ordered MgS<sub>0.8</sub>Te<sub>0.2</sub> (I-4m2, No. 119) (+1% (001) biaxial strain) was studied in MACE-MPA-0 (machine-learned potential), where its total energy per atom referenced to zero strain equals 0.651 meV atom⁻¹ and its mean in-plane stress σ<sub>∥</sub> (positive = tensile) equals 0.410 GPa.

Within rVV10, Bi<sub>3</sub>SbS<sub>3</sub>Te<sub>3</sub> (Pm, No. 6) (-0.8% uniaxial strain parallel to [010]) is found to have a total energy per atom referenced to zero strain of 0.370 meV atom⁻¹ and a uniaxial stress σ (positive in tension) of -0.480 GPa.

Within MACE-MPA-0 (machine-learned potential), K2NiF4-type dicalcium silicate (ε<sub>biax</sub> = +3% in the (100) plane, all other strains zero) is found to have a total energy per atom referenced to zero strain of 20.50 meV atom⁻¹ and a mean in-plane stress σ<sub>∥</sub> (positive = tensile) of 9.072 GPa.

Within r²SCAN+SOC, ordered Ga<sub>0.25</sub>Al<sub>0.75</sub>As<sub>0.25</sub>Sb<sub>0.75</sub> (P3m1, No. 156) (+2.4% uniaxial strain parallel to [0001]) is found to have a total energy per atom referenced to zero strain of 5.689 meV atom⁻¹ and a uniaxial stress σ (positive in tension) of 2.711 GPa.

niobium diarsenide (C2/m, No. 12) (ε<sub>biax</sub> = +3% in the (100) plane, all other strains zero) was studied in PET-OMat-S (machine-learned potential), where its total energy per atom referenced to zero strain equals 24.82 meV atom⁻¹ and its mean in-plane stress σ<sub>∥</sub> (positive = tensile) equals 6.676 GPa.

Within GGA-PBEsol, KB<sub>3</sub>S<sub>5</sub> (P1, No. 1) (under uniaxial strain of +2.4% in the [010] direction, other dimensions fixed) is found to have a total energy per atom referenced to zero strain of 4.758 meV atom⁻¹ and a uniaxial stress σ (positive in tension) of 3.043 GPa.

ordered CaMgAu<sub>2</sub>Al<sub>0.5</sub>Ga<sub>0.5</sub> (C222, No. 21) (-4.5% (010) biaxial strain) was studied in HSE, where its total energy per atom referenced to zero strain equals 24.44 meV atom⁻¹ and its mean in-plane stress σ<sub>∥</sub> (positive = tensile) equals -4.273 GPa.

Ti2WNi (Fm-3m) (+1.5% uniaxial strain along [001], other dimensions held) was studied in EAM (force field), where its total energy per atom referenced to zero strain equals 1.948 meV atom⁻¹ and its uniaxial stress σ (positive in tension) equals 2.609 GPa.

zirconium trisulfide (P2<sub>1</sub>/m, No. 11) (-2% uniaxial strain parallel to [100]) was studied in rVV10, where its total energy per atom referenced to zero strain equals 2.968 meV atom⁻¹ and its uniaxial stress σ (positive in tension) equals -2.207 GPa.

ordered Ga<sub>0.125</sub>Al<sub>0.875</sub>N (Cmmm, No. 65) (ε<sub>biax</sub> = +2% in the (001) plane, all other strains zero) was studied in r²SCAN, where its total energy per atom referenced to zero strain equals 14.32 meV atom⁻¹ and its mean in-plane stress σ<sub>∥</sub> (positive = tensile) equals 13.42 GPa.

AlBN<sub>2</sub> (Pc, No. 7) (+0.5% uniaxial strain parallel to [001]) was studied in rev-vdW-DF2, where its total energy per atom referenced to zero strain equals 0.340 meV atom⁻¹ and its uniaxial stress σ (positive in tension) equals 2.453 GPa.

Within GFN1-xTB (tight binding), Be4Se3O (P-43m) (+2% uniaxial strain along [110]) is found to have a total energy per atom referenced to zero strain of 2.788 meV atom⁻¹ and a uniaxial stress σ (positive in tension) of 2.972 GPa.

Within PET-MAD-S 1.6+D3(BJ) (machine-learned potential), ZnAsS<sub>3</sub> (C2/m, No. 12) (ε<sub>biax</sub> = +1.5% in the (001) plane, all other strains zero) is found to have a total energy per atom referenced to zero strain of 4.322 meV atom⁻¹ and a mean in-plane stress σ<sub>∥</sub> (positive = tensile) of 2.167 GPa.

Within DFT-LDA, Cs<sub>2</sub>GeP<sub>2</sub> (Ibam, No. 72) (-3.6% (100) biaxial strain) is found to have a total energy per atom referenced to zero strain of 16.59 meV atom⁻¹ and a mean in-plane stress σ<sub>∥</sub> (positive = tensile) of -2.348 GPa.

MnFe<sub>2</sub>Ni (I4/mmm, No. 139) (+2% (001) biaxial strain) was studied in PET-OMat-S (machine-learned potential), where its total energy per atom referenced to zero strain equals 5.398 meV atom⁻¹ and its mean in-plane stress σ<sub>∥</sub> (positive = tensile) equals 3.518 GPa.

Within r²SCAN, In<sub>3</sub>AlNP<sub>3</sub> (Cm, No. 8) (sheared by +5.4% between the [001] and [010] axes) is found to have a total energy per atom referenced to zero strain of 7.915 meV atom⁻¹ and a shear stress component of 2.207 GPa.

Li<sub>7</sub>TaO<sub>6</sub> (R3, No. 146) (-1.2% uniaxial strain parallel to [0001]) was studied in PET-MAD-S 1.6+D3(BJ) (machine-learned potential), where its total energy per atom referenced to zero strain equals 0.677 meV atom⁻¹ and its uniaxial stress σ (positive in tension) equals -1.982 GPa.

Within PET-OMat-S (machine-learned potential), ordered Mg<sub>0.75</sub>Zn<sub>0.25</sub>O (P3m1, No. 156) (+1.5% (0001) biaxial strain) is found to have a total energy per atom referenced to zero strain of 3.805 meV atom⁻¹ and a mean in-plane stress σ<sub>∥</sub> (positive = tensile) of 3.251 GPa.

Within PET-OMat-S (machine-learned potential), gallium monoxide (Immm, No. 71) (+4.5% (001) biaxial strain) is found to have a total energy per atom referenced to zero strain of 36.22 meV atom⁻¹ and a mean in-plane stress σ<sub>∥</sub> (positive = tensile) of 8.615 GPa.

hexagonal diamond tin (-1% (0001) biaxial strain) was studied in GFN1-xTB (tight binding), where its total energy per atom referenced to zero strain equals 2.125 meV atom⁻¹ and its mean in-plane stress σ<sub>∥</sub> (positive = tensile) equals -1.042 GPa.

Within SevenNet-l3i5 (machine-learned potential), Rb<sub>2</sub>PdF<sub>5</sub> (P4/mmm, No. 123) (-1.2% (100) biaxial strain) is found to have a total energy per atom referenced to zero strain of 1.082 meV atom⁻¹ and a mean in-plane stress σ<sub>∥</sub> (positive = tensile) of -0.714 GPa.

delafossite silver aluminate (R-3m, No. 166) (-0.75% (10-10) biaxial strain) was studied in r²SCAN, where its total energy per atom referenced to zero strain equals 1.907 meV atom⁻¹ and its mean in-plane stress σ<sub>∥</sub> (positive = tensile) equals -3.458 GPa.

NaTl<sub>3</sub>Br<sub>4</sub> (Cmmm, No. 65) (+2% uniaxial strain parallel to [010]) was studied in r²SCAN, where its total energy per atom referenced to zero strain equals 1.663 meV atom⁻¹ and its uniaxial stress σ (positive in tension) equals 0.733 GPa.

Within GGA-PBEsol, Al<sub>3</sub>PSb<sub>2</sub> (I-4m2, No. 119) (-4.5% (001) biaxial strain) is found to have a total energy per atom referenced to zero strain of 33.69 meV atom⁻¹ and a mean in-plane stress σ<sub>∥</sub> (positive = tensile) of -4.859 GPa.